| Formula | Symmetry | System | Method | Remark | Result |
|---|---|---|---|---|---|
| BiVTi2Zr4 | Amm2 | - | r2SCAN meta-GGA | - | ΔEf 0.00 eV per atom |
| AlZr6Mg | Cmmm | ordered Cmmm structure | EAM (force field) | - | cell volume per atom 22.4 Å³/atom |
| Ga4Se3S | Cm | +2.25% shear strain between [010] and [100] | rev-vdW-DF2 | - | hole effective mass (harmonic mean over directions) 0.246 m0; total energy per atom referenced to zero strain 0.363 meV per atom; τ_shear 0.258 GPa |
| AgPt4CoRu2 | P4/mmm | - | DFT (PBEsol) | without LO-TO splitting | highest phonon wavenumber at q = 0 (without LO–TO splitting) 232 cm-1 |